corundum (Al₂O₃), Ge–Ca defect pair (Ge_Al–Ca_Al), charge +2, spin 1, about C1 symmetry, nucleus: O with 4 Al at 1.87 to 2.19 Å and 1 O at 2.14 Å, with the most spin by DD-PBE0 on HSE06 geometries -> isotropic ¹⁷O hyperfine coupling a -31.3 MHz, axial ¹⁷O hyperfine coupling b (A∥ = a + 2b) -45.0 MHz, quadrupole coupling eQVzz/h of ¹⁷O -9.58 MHz, net spin on the atom (in its Voronoi cell) 0.549 electrons
HfO₂ (space group Pca2₁), substitutional In on the Hf site (In_Hf), charge +1, spin 1, about C1 symmetry, nucleus: O with 2 Hf at 2.03 to 2.14 Å, 1 O at 2.34 Å and 1 In at 2.44 Å, 2.97 Å from the atom with the most spin by DD-PBE0 on HSE06 geometries (remark: a lower, rearranged state exists; the electron may be partly the host's own) -> isotropic ¹⁷O hyperfine coupling a -19.0 MHz, axial ¹⁷O hyperfine coupling b (A∥ = a + 2b) -40.9 MHz, quadrupole coupling eQVzz/h of ¹⁷O -9.13 MHz, net spin on the atom (in its Voronoi cell) 0.516 electrons